Calculated properties

Nd₂Pd₂Ag (P4/mbm, #127) was studied in DFT (r2SCAN), where its K0 equals 81 GPa. K₃Pt₄Pb₄ (I4̄3m, #217) was studied in DFT (r2SCAN), where its K0 equals 59 GPa. Within DFT (r2SCAN), V2F7 (Pbcn) is found to have a K0 of 26 GPa. Within DFT (r2SCAN), Ru₃ZnSi₂ (P3̄m1, #164) is found to have a K0 of 259 GPa. NbSe₃ (P2₁/m, #11) was studied in r2SCAN+rVV10, where its K0 equals 45 GPa. Within DFT (PBEsol), Sc₆CdTe₂ (Pnma, #62) is found to have a K0 of 71 GPa. Within DFT (r2SCAN), BiNiO₃ (P2₁/c, #14) is found to have a K0 of 148 GPa. Tl₂Ni₃F₈ (C2/m, #12) was studied in r2SCAN+U, where its K0 equals 37 GPa. Within r2SCAN+rVV10, Ag₂HgSnSe₄ (Pmn2₁, #31) is found to have a K0 of 48 GPa. NaMn5Br12 (C2/m) was studied in r2SCAN+U+rVV10, where its K0 equals 20 GPa. Nb₄InC₂ (Cmcm, #63) was studied in DFT (r2SCAN), where its K0 equals 204 GPa. Sc₃AsTe (P2₁/m, #11) was studied in r2SCAN+rVV10, where its K0 equals 77 GPa. Within r2SCAN+rVV10, Ga₂SiSe (I4̄2d, #122) is found to have a K0 of 66 GPa. Within r2SCAN+rVV10, K₃Hg₄F₁₂ (Im3̄, #204) is found to have a K0 of 61 GPa. CaZnS₂ (Pmn2₁, #31) was studied in r2SCAN+rVV10, where its K0 equals 58 GPa. YCo₂B₂ (I4/mmm, #139) was studied in DFT (r2SCAN), where its K0 equals 155 GPa. Within DFT (r2SCAN), MgTi₄N₅ (I4/m, #87) is found to have a K0 of 272 GPa. Within r2SCAN+rVV10, Mg4Te3Se (Pmm2) is found to have a K0 of 41 GPa. CaAuIn₂ (Cmcm, #63) was studied in DFT (r2SCAN), where its K0 equals 64 GPa. Within DFT (r2SCAN), Ta₃Mo (Fm3̄m, #225) is found to have a K0 of 220 GPa. Within r2SCAN+U, KO₃ (I4/mcm, #140) is found to have a K0 of 22 GPa. Within DFT (r2SCAN), Li₂BaSi (Pmmn, #59) is found to have a K0 of 28 GPa. Within DFT (r2SCAN), CaMn₂As₂ (P3̄m1, #164) is found to have a K0 of 59 GPa. Within DFT (r2SCAN), La₂Ni₅C₃ (P4/mbm, #127) is found to have a K0 of 151 GPa. Within DFT (r2SCAN), Na₆Hf₂O₇ (P1̄, #2) is found to have a K0 of 85 GPa. Within DFT (r2SCAN), marcasite RuP₂ is found to have a K0 of 200 GPa. ZrMo₇ (Im3̄m, #229) was studied in DFT (r2SCAN), where its K0 equals 243 GPa. Within DFT (r2SCAN), ZnAlPSe (R3m, #160) is found to have a K0 of 77 GPa. Within r2SCAN+rVV10, NbRhP (Pnma, #62) is found to have a K0 of 253 GPa. Within r2SCAN+rVV10, Ge₂Te₃ (Cc, #9) is found to have a K0 of 17 GPa. MoNi₅Cu₂ (I4/mmm, #139) was studied in DFT (r2SCAN), where its K0 equals 216 GPa. Zn3BeTe4 (P-43m) was studied in DFT (r2SCAN), where its K0 equals 52 GPa.